First-principles data

crystal & method & remark & electronic dielectric constant & static dielectric constant \\
\hline
non-crystalline As-Se (50 at.% Se, balance As) & r2SCAN+rVV10 & a learned potential made the glass & 8.87 & 11.5 \\
amorphous In55Ga45 oxide & r2SCAN+rVV10 & a learned potential made the glass & 4.16 & 15.2 \\
non-crystalline B$_{0.5}$Y$_{0.32}$Al$_{0.18}$O$_x$ & r2SCAN+rVV10 & a learned potential made the glass & 2.95 & 9.20 \\
non-crystalline boron calcium aluminum oxynitride (B$_{0.58}$Ca$_{0.37}$Al$_{0.05}$O$_{0.604}$N$_{0.474}$) & r2SCAN+rVV10 & a learned potential made the glass & 3.21 & 10.3 \\
non-crystalline Si$_{0.5}$La$_{0.4}$B$_{0.1}$O$_{1.75}$ & r2SCAN+rVV10 & a learned potential made the glass & 3.11 & 13.3 \\
non-crystalline tin gallium indium oxide (Ga/(Sn+Ga+In) = 0.13, In/(Sn+Ga+In) = 0.08) & r2SCAN+rVV10 & a learned potential made the glass & 4.29 & 15.9 \\
non-crystalline In$_{0.93}$Si$_{0.07}$O$_{1.53}$ & r2SCAN+rVV10 & a learned potential made the glass & 4.33 & 14.5 \\
non-crystalline In$_{0.71}$Si$_{0.29}$O$_{1.65}$ & r2SCAN+rVV10 & a learned potential made the glass & 3.65 & 12.2 \\
non-crystalline Se$_{0.68}$Ge$_{0.16}$As$_{0.09}$Si$_{0.07}$ & r2SCAN+rVV10 & a learned potential made the glass & 6.02 & 7.84 \\
non-crystalline Al$_{0.45}$Y$_{0.24}$Si$_{0.19}$Hf$_{0.12}$O$_{1.66}$ & r2SCAN+rVV10 & a learned potential made the glass & 3.17 & 11.1 \\
amorphous Ta69Si21Pb10 oxide & r2SCAN+rVV10 & a learned potential made the glass & 3.79 & 15.7 \\
amorphous Si35Sr24Ti22Al19 oxide & r2SCAN+rVV10 & a learned potential made the glass & 2.93 & 9.83 \\
non-crystalline Ta$_{0.52}$Ga$_{0.26}$Bi$_{0.22}$O$_{2.02}$ & r2SCAN+rVV10 & a learned potential made the glass & 4.24 & 21.0 \\
non-crystalline Si$_{0.74}$Zr$_{0.16}$B$_{0.1}$O$_{1.95}$ & r2SCAN+rVV10 & a learned potential made the glass & 2.43 & 5.31 \\
non-crystalline Ti$_{0.37}$Ta$_{0.33}$Nb$_{0.3}$O$_{2.31}$ & r2SCAN+rVV10 & a learned potential made the glass & 4.76 & 22.3 \\
non-crystalline gallium indium oxide (In/(Ga+In) = 0.32) & r2SCAN+rVV10 & a learned potential made the glass & 3.90 & 13.7 \\
non-crystalline Ta$_{0.58}$Pb$_{0.31}$Al$_{0.11}$O$_{1.93}$ & r2SCAN+rVV10 & a learned potential made the glass & 4.17 & 19.9 \\
non-crystalline In$_{0.8}$Si$_{0.2}$O$_{1.6}$ & r2SCAN+rVV10 & a learned potential made the glass & 3.94 & 13.8 \\
non-crystalline silicon magnesium oxynitride (Si$_{0.73}$Mg$_{0.27}$O$_{0.342}$N$_{0.925}$) & r2SCAN+rVV10 & a learned potential made the glass & 3.66 & 9.61 \\
non-crystalline SiH (atomic ratio Si:H = 54:46, 1.951 g/cc) & r2SCAN+rVV10 & a learned potential made the glass & 8.62 & 10.6 \\
amorphous Si73Al27 oxide & r2SCAN+rVV10 & a learned potential made the glass & 2.27 & 4.82 \\
non-crystalline Si$_{0.51}$Y$_{0.25}$La$_{0.18}$Zr$_{0.06}$O$_{1.78}$ & r2SCAN+rVV10 & a learned potential made the glass & 3.15 & 12.5 \\
amorphous Y39Hf31Al30 oxide & r2SCAN+rVV10 & a learned potential made the glass & 3.77 & 17.1 \\
non-crystalline Te$_{0.5}$Sb$_{0.27}$Ge$_{0.17}$Se$_{0.06}$ & r2SCAN+rVV10 & a learned potential made the glass & 16.9 & 34.4 \\
amorphous Si72Ca17Y11 oxynitride with 20% N & r2SCAN+rVV10 & a learned potential made the glass & 2.91 & 8.16 \\
non-crystalline silicon calcium oxynitride (Si$_{0.64}$Ca$_{0.36}$O$_{1.017}$N$_{0.415}$) & r2SCAN+rVV10 & a learned potential made the glass & 2.99 & 8.96 \\
amorphous Zr50Ti30La20 oxide & r2SCAN+rVV10 & a learned potential made the glass & 4.80 & 25.7 \\
non-crystalline Ta$_{0.57}$Al$_{0.43}$O$_{2.07}$ & r2SCAN+rVV10 & a learned potential made the glass & 3.69 & 13.5 \\
amorphous Hf58La34Sr8 oxide & r2SCAN+rVV10 & a learned potential made the glass & 4.17 & 22.3 \\
non-crystalline Ta$_{0.57}$La$_{0.43}$O$_{2.07}$ & r2SCAN+rVV10 & a learned potential made the glass & 4.15 & 22.4 \\
amorphous As8Se92 & r2SCAN+rVV10 & a learned potential made the glass & 7.35 & 9.20 \\
non-crystalline As$_{0.32}$Se$_{0.31}$S$_{0.19}$Ge$_{0.18}$ & r2SCAN+rVV10 & a learned potential made the glass & 7.59 & 10.4 \\